According to PBE, rhombohedral Sc₃InGa₂Al₂O₁₂ [R3, rhombohedral] has an enthalpy of formation of -2.68 eV/atom.
According to PET-OMat-S+D3(BJ) (machine-learned potential), a 2D form of Hf₃ZrS₈ has an enthalpy of formation of -1.60 eV/atom.
At the SevenNet-l3i5 (machine-learned potential) level, Mg3ZnO4 [P4/mmm] shows an enthalpy of formation of -2.35 eV/atom.
At the LDA level, a 2D form of rhombohedral InB₂N₃ [R-3c, rhombohedral] (1 monolayer) (remark: doubtful: it includes the strain energy of another functional's geometry) shows an enthalpy of formation of -0.85 eV/atom.
At the optB88-vdW level, orthorhombic Al₃InN₄ [Cmmm, orthorhombic] shows an enthalpy of formation of -1.08 eV/atom.
At the PBE+D3(BJ) level, orthorhombic zinc silicon nitride (remark: doubtful: it includes the strain energy of another functional's geometry) shows an enthalpy of formation of -0.83 eV/atom.
At the PET-MAD-S 1.6 (machine-learned potential) level, monoclinic Pb₅Se₃Te₂ [C2/m, monoclinic] shows an enthalpy of formation of -0.61 eV/atom.
At the PET-OMat-S (machine-learned potential) level, trigonal Al₃N₂P [P3m1, trigonal] shows an enthalpy of formation of -0.90 eV/atom.
According to PW91, cubic Zr₄CN₃ [Pm-3m, cubic] has an enthalpy of formation of -1.62 eV/atom.
According to r2SCAN, Hf5TiN6 [P-3m1] has an enthalpy of formation of -1.88 eV/atom.
According to PBEsol, Ge3C [P-6m2] has an enthalpy of formation of 0.58 eV/atom.
According to PBEsol, TaRuN [P4/nmm] (remark: doubtful: it includes the strain energy of another functional's geometry) has an enthalpy of formation of -0.82 eV/atom.
According to MACE-MPA-0 (machine-learned potential), HfZrNb2O8 [Pm] has an enthalpy of formation of -3.03 eV/atom.
At the PW91 level, monoclinic Cd₂HgZn₂S₅ [Cm, monoclinic] (remark: doubtful: it includes the strain energy of another functional's geometry) shows an enthalpy of formation of -0.63 eV/atom.
At the PBE level, hexagonal BaCuP [P6₃/mmc, hexagonal] shows an enthalpy of formation of -0.76 eV/atom.
According to PBEsol, berlinite AlPO4 [P3121] (remark: doubtful: it includes the strain energy of another functional's geometry) has an enthalpy of formation of -2.62 eV/atom. In the lab, it shows a formation enthalpy of -1734 kJ/mol (hexagonal, 298.15 K).
At the revPBE+D3(BJ) level, Ag3In2BiO6 [C2/m] shows an enthalpy of formation of -0.91 eV/atom.
At the r2SCAN+D4 level, monoclinic Bi₂Sb₂Se₃Te₃ [C2/m, monoclinic] (remark: doubtful: it includes the strain energy of another functional's geometry) shows an enthalpy of formation of -0.26 eV/atom.
At the PBEsol level, monoclinic Co₂IrPtNi₄Si₈ [Pm, monoclinic] (remark: doubtful: it includes the strain energy of another functional's geometry) shows an enthalpy of formation of -0.62 eV/atom.
At the PBE level, trigonal In₃Al₃P₂Sb₄ [P3m1, trigonal] shows an enthalpy of formation of -0.15 eV/atom.
According to PET-OMAD-S (machine-learned potential), orthorhombic Mo₂WVS₈ [Pmm2, orthorhombic] (remark: doubtful: it includes the strain energy of another functional's geometry) has an enthalpy of formation of -0.97 eV/atom.
According to PET-MAD-S 1.6 (machine-learned potential), rhombohedral Mg₂Cd₂HgS₅ [R3m, rhombohedral] has an enthalpy of formation of -1.04 eV/atom.
According to MACE-MPA-0 (machine-learned potential), orthorhombic PdAuIn₈ [C222, orthorhombic] has an enthalpy of formation of -0.17 eV/atom.
At the LDA level, a 2D form of monoclinic MoReS₄ [Cm, monoclinic] (1 monolayer) (remark: doubtful: it includes the strain energy of another functional's geometry) shows an enthalpy of formation of -0.74 eV/atom.